First-principles data

Crystal; Symmetry; System; Theory; Surface energy σ [J/m²]
vanadium dioxyfluoride; #15; (312̄)-oriented surface; r²SCAN+U+rVV10; 0.38
Ba₅Sn₃O; #140; (001)-oriented surface; r²SCAN+rVV10; 0.64